Computed values

Within rev-vdW-DF2, rhombohedral InPO₃ (space group R3m) (uniaxial [11-20] strain of +1.5%) is found to have an atomic volume of 12.0 Å³ per atom.
Within PBE+D3(BJ), monoclinic InSe (uniaxial [010] strain of +2.25%) is found to have a strain energy of 2.045 meV/atom and an axial stress under uniaxial loading (tensile positive) of 1.120 GPa.
Within CHGNet 0.3.0 (machine-learned potential), Rb2Pd3S4 (space group Fmmm) is found to have an atomic volume of 26.2 Å³ per atom.
Within DFT-PBE, monoclinic ordered W₀.₂₅Mo₀.₇₅N (space group C2/m) (+4.5% shear, axes [100] and [010]) is found to have a calculated energy gap of 0.00 eV.
tetragonal Ga₃PAs₂ (space group I-4m2) was studied in DFT-PBE, where its C33 equals 107.1 GPa, its C44 equals 54.95 GPa, its isotropic Poisson ratio (VRH) equals 0.227, its estimated Vickers hardness (empirical correlation) equals 6.635 GPa, its aggregate compressional wave velocity VP equals 5.117 km/s and its speed of sound (shear waves, polycrystal) equals 3.042 km/s.
tetragonal Ba₃SnHf₂O₉ (space group P4/mmm) was studied in DFT-PBEsol (remark: without LO-TO splitting), where its maximum zone-center phonon frequency (no LO-TO splitting) equals 734 cm⁻¹.
monoclinic Ag₆GeWS₈ (space group Pm) was studied in DFT-PBEsol, where its density equals 5.511 g/cm³, its average nearest-neighbor distance ⟨dNN⟩ equals 2.312 angstrom, its unit-cell edge length a equals 6.621 angstrom, its length of lattice vector b equals 7.738 angstrom, its unit-cell edge length c equals 6.823 angstrom and its cell angle beta (conventional cell) equals 90.78 deg.
Within hybrid DFT (HSE06), monoclinic ZrSiO₄ (space group P2/c) is found to have a calculated smallest direct gap of 5.524 eV.
InGa3Se2S2 (space group P3m1) (+1% uniaxial strain along [11-20]) was studied in PBE+D3(BJ), where its mean strain normal to the load axis equals -0.237 %.
A sheet of ZrS2 (-2% biaxial strain in its plane) was studied in SevenNet-0+D3(BJ) (machine-learned potential), where its frequency of the lowest Γ-point optical mode (negative values denote imaginary frequencies) equals 176.2 cm⁻¹.
Within DFT-PBEsol, rhombohedral ScInAl₂O₆ (space group R3) is found to have a K0 of 186 GPa.
tetragonal TaCuCoAl (space group P4mm) was studied in DFT (r2SCAN), where its density of electronic states g(E) within roughly 0.2 eV on either side of the Fermi level equals 0.581 states/eV per atom.
Within DFT-PBE, orthorhombic ordered Sc₀.₇₅Al₀.₂₅N (space group Cmmm) is found to have an atomic volume of 10.8 Å³ per atom.
Within DFT-PBE, Ge3Si3C2 (space group R3m) is found to have a density of electronic states g(E) within roughly 0.2 eV on either side of the Fermi level of 0.157 states/eV per atom.
Within WC, orthorhombic LuVGe₄ (space group F222) (remark: doubtful: it includes the strain energy of another functional's geometry) is found to have a heat of formation of -0.29 eV per atom.
Within DFT-PBE, orthorhombic Nd₂Fe₂Al (space group Cmce) is found to have a unit-cell edge length a of 5.311 angstrom, a length of lattice vector b of 9.872 angstrom and a unit-cell edge length c of 7.930 angstrom.